DFT results

α-cristobalite SiO2(101) with 4.9 single silanols per nm², band of the rock of CH2 bonded to C and N (mixed with the rock of CH3 bonded to C; 2 modes per cell) at the reacting site after the step O-H* + SiMe3(NEt2) → O-SiMe2(NEt2)* + CH4, 1.6 nm² cell by rev-vdW-DF2 (remark: such values missed their lab check in r2SCAN+rVV10; the product may have lower forms) => intensity-weighted mean harmonic frequency 778 cm-1